crystal, system, theory, remark, free-energy increase ΔG at 25 °C between the two states identified by ωB97M-V as setting the barrier [kJ mol⁻¹]
aqueous-phase reaction of OH⁻ with Si(SiH₃)₃-SiH₃ (Si cluster model) that breaks the Si-Si bond, "with 3 extra explicit water molecules and 1 M etchant, via an associative route", B3LYP-D4/C-PCM, this method missed its lab check, 64.2